Ni7SnAs2 [I4/mmm] by r2SCAN => states at Fermi level with spin-orbit coupling 0.53 per eV per atom
HfMnNiAl5 [I4mm] by r2SCAN => states at Fermi level with spin-orbit coupling 0.55 per eV per atom, cohesive energy with spin-orbit coupling 4.40 eV/atom
Ba2Au6SnSb [C2/m] by r2SCAN => states at Fermi level with spin-orbit coupling 0.38 per eV per atom
SrCu4Bi [F-43m] by r2SCAN => states at Fermi level with spin-orbit coupling 0.30 per eV per atom
BaIrAuBi2 [P2_1/m] by r²SCAN+rVV10 => states at Fermi level with spin-orbit coupling 0.48 per eV per atom
SmPtSi [I4_1md] by r2SCAN => states at Fermi level with spin-orbit coupling 0.59 per eV per atom
Ta2MnRu3 [P4/mmm] by r2SCAN => states at Fermi level with spin-orbit coupling 0.30 per eV per atom, cohesive energy with spin-orbit coupling 6.53 eV/atom
Ta2VIr [P4_2/mmc] by r2SCAN => states at Fermi level with spin-orbit coupling 0.44 per eV per atom, cohesive energy with spin-orbit coupling 7.00 eV/atom
BaAu2Al2 [C2/c] by r2SCAN => states at Fermi level with spin-orbit coupling 0.34 per eV per atom
Hf5FeSb2 [I4/mcm] by r2SCAN => states at Fermi level with spin-orbit coupling 0.74 per eV per atom
HfZr5Si4 [P4/m] by r2SCAN => states at Fermi level with spin-orbit coupling 0.73 per eV per atom, cohesive energy with spin-orbit coupling 6.18 eV/atom
Pt2RhTe6 [C2/m] by r²SCAN+rVV10 => states at Fermi level with spin-orbit coupling 0.25 per eV per atom
Mn2SnS4 [P2/m] by r2SCAN => states at Fermi level with spin-orbit coupling 0.20 per eV per atom
MnAgAuAl [F-43m] by r2SCAN => states at Fermi level with spin-orbit coupling 0.34 per eV per atom
TiBi2 [Fddd] by r2SCAN => states at Fermi level with spin-orbit coupling 0.43 per eV per atom
AgRuSbO6 [C2/c] by r2SCAN => states at Fermi level with spin-orbit coupling 0.02 per eV per atom
ScWB2 [P2/c] by r2SCAN => states at Fermi level with spin-orbit coupling 0.30 per eV per atom, cohesive energy with spin-orbit coupling 6.56 eV/atom
TaVCrRu [F-43m] by r2SCAN => states at Fermi level with spin-orbit coupling 0.27 per eV per atom, cohesive energy with spin-orbit coupling 5.65 eV/atom
Sc3HfZn2 [P4/mmm] by r2SCAN => states at Fermi level with spin-orbit coupling 0.86 per eV per atom, cohesive energy with spin-orbit coupling 3.74 eV/atom
V4WCr5 [P4/mmm] by r2SCAN => states at Fermi level with spin-orbit coupling 0.79 per eV per atom, cohesive energy with spin-orbit coupling 4.31 eV/atom
Ca5Sn3H [I4/mcm] by r2SCAN => states at Fermi level with spin-orbit coupling 0.66 per eV per atom
Ba2SrUAs4 [P2/m] by r²SCAN+rVV10 => states at Fermi level with spin-orbit coupling 0.28 per eV per atom
Ca3Ni7Pt2 [R-3m] by r2SCAN => states at Fermi level with spin-orbit coupling 0.63 per eV per atom, cohesive energy with spin-orbit coupling 4.30 eV/atom
La2Pt6Sn [C2/m] by r2SCAN => states at Fermi level with spin-orbit coupling 0.40 per eV per atom